crystal & symmetry & case & functional & remark & result \\
\hline
ferroelectric lithium metatantalate & - & C in an interstitial position (C$_{i}$) & G₀W₀@r²SCAN + r²SCAN relaxation energies & a lower state may be missing; the host's gap is unsure; not converged with the cell's size; not checked against measurements & transition level ε(0/-) measured from the VBM 4.40 eV; transition level ε(-/2-) measured from the VBM 4.56 eV \\
HfZrO4 & Pc & vacancy of O next to interstitial H, an ordered alloy, in its lowest form at each charge & hybrid DFT (HSE06) & not checked against measurements & relaxation volume in charge state -1 with the Fermi level at the valence band maximum 0.7 Å3; trace of the relaxation volume tensor for q = -1, E$_{F}$ at the CBM -1.0 Å3; strain derivative of the defect formation energy, dE_f/dε, for biaxial tension in the (001) plane, q = -1, E$_{F}$ at the VBM -49 meV/%; rate of change of formation energy with axial tensile strain, stress applied along [100] only, charge -1, electron chemical potential at the valence band maximum 8 meV/% \\